{"compound": "hydrogen interstitial in low-density a-InGaZnO₄ with a density of 5.53 g cm⁻³", "system": "model 1 (168 atoms/cell), Fermi level at E_C, reservoir ½H₂", "method": "HSE06 (relaxed in HSE06)", "remark": "a learned potential made the glass; not checked against measurements", "E_form (q = +1, most stable site) [eV]": -0.81, "E_form at the most stable site (q = -1, hydride only for q = -1) [eV]": 0.68}